Computed values

Within ωB97M-V/C-PCM//B3LYP-D4 with no outer waters and a literature proton hydration energy, the electrochemical reduction of [Sb(OH)$_4$(H$_2$O)$_2$]⁺(aq) by 2 e⁻ to give [Sb(OH)$_4$]⁻(aq) with loss of 2 H$_2$O (remark: the same calculation in ωB97M-V/SMD missed its lab check) is found to have a standard reduction potential vs SHE of 0.63 V. the aqueous half-reaction [SnCl(H2O)5]³⁺ + 2 e⁻ ⇌ [SnCl(H2O)3]⁺ + 2 H2O was studied in ωB97M-V/SMD//B3LYP-D4 with 12 explicit outer waters plus a DLPNO-CCSD(T) correction found without them (remark: the method's mean absolute error on like measurements is 0.09 V), where its standard reduction potential vs SHE equals 0.25 V. Within PBE0-D3(BJ)/SMD//B3LYP-D4 with 12 explicit outer waters, the aqueous half-reaction [Co(NO3)(H2O)5]²⁺ + e⁻ ⇌ [Co(NO3)(H2O)5]⁺ (ligand, in any protonation state: nitrate) (remark: the method's mean absolute error on like measurements is 0.19 V) is found to have a standard reduction potential vs SHE of 2.01 V. the aqueous half-reaction [Fe(C2H7O7P2)(OH)(H2O)4]⁺ + e⁻ ⇌ [Fe(C2H6O7P2)(H2O)4] + H2O (ligand, in any protonation state: 1-hydroxyethane-1,1-diphosphonate) was studied in ωB97M-V/C-PCM//B3LYP-D4 with no outer waters and a literature proton hydration energy (remark: the same calculation in ωB97M-V/SMD missed its lab check), where its standard reduction potential vs SHE equals 1.67 V.